[RPBE] O2 adsorbed on Ru(0001), with a quarter layer of O in hcp hollows (2×2), coverage 0.99 per nm², intact (remark: at best metastable, as a reacted form is lower in r2SCAN+rVV10): shortest O(adsorbate)-Ru(surface) bond length = 1.99 Å